DFT results

| Formula | Symmetry | Theory | Result |
|---|---|---|---|
| InZnN2(105) slab | I-42d | r²SCAN+rVV10 | work function 3.71 eV |
| Rb2OHI | P4mm | HSE06 | calculated least direct gap 4.44 eV; calculated band gap with spin-orbit coupling 4.41 eV |
| Ga2Al2Hf3Sn2O16 | C2/m | PBEsol | energy of formation -2.65 eV/atom |
| TaCdTl2S2 | R3m | r²SCAN+rVV10 | net moment 0.00 μB/atom |